Computed values

Formula, Space group, Case, Functional, Computed E_g [eV]
BaRuP, P4/nmm, with the lattice vectors of SrRuP, HISS, 0.00